Q: What does r²SCAN give for the 197Au Mössbauer spectrum of AlAuNiTi (F-43m, cubic)?
A: The Mössbauer quadrupole splitting of gold is 0.00 mm/s.

Task: estimate the r²SCAN result for InFeNb<sub>2</sub> (P4/mmm, tetragonal).
Answer: ⟨q<sub>Bader</sub>⟩(Nb) 0.59 e, ⟨q<sub>Bader</sub>⟩(Fe) -0.69 e and ⟨q<sub>Bader</sub>⟩(In) -0.48 e

Q: What does r²SCAN give for PtV<sub>2</sub>N (R-3m, rhombohedral)?
A: The ε<sub>2</sub>^inter(0.5 eV) is 76, the ε<sub>2</sub>^inter(0.75 eV) is 46, the ε<sub>2</sub>^inter(1 eV) is 43, the ε<sub>2</sub>^inter(1.25 eV) is 40, the ε<sub>2</sub>^inter(1.5 eV) is 36 and the ε<sub>2</sub>^inter(2 eV) is 30.

Task: estimate the r2SCAN shifted to the HSE06 gap result for Na3Dy3HfS8 (R-3m).
Answer: index of refraction at 589 nm for light polarized perpendicular to the c-axis 2.47 and refractive index at 589 nm for light polarized along c 2.25